Calculated properties

At the transition-state theory on HSE06-D3(BJ)//r2SCAN+rVV10 level, the reaction Sn-O-H* + SiH(NMe2)3 → Sn-O-SiH(NMe2)2* + HNMe2 (next cycle's ligand exchange; following O-H* + SnCl4 → O-SnCl3* + HCl and then O-SnCl3* + H2O → O-SnCl2(OH)* + HCl and then O-SnCl2(OH)* + H2O → O-SnCl(OH)2* + HCl and then O-SnCl(OH)2* + H2O → O-Sn(OH)3* + HCl; the grafted Sn is bonded to one O and one OH of the surface) on hydroxylated α-cristobalite SiO₂(101) (single silanols, 4.9 OH/nm²) (1.63 nm² surface cell) (remark: r2SCAN+rVV10 missed its lab check on barriers; a lower path may exist; the barrier may be largely the molecule's release from another site; the starting surface has a lower form) shows a log10(k_f/s⁻¹) at 100 °C starting from the adsorbed pre-reaction complex of 5.8, a log10(k_f/s⁻¹) at 200 °C starting from the adsorbed pre-reaction complex of 7.3, a log10(k_f/s⁻¹) at 300 °C starting from the adsorbed pre-reaction complex of 8.3 and a log10(k_f/s⁻¹) at 400 °C starting from the adsorbed pre-reaction complex of 9.0.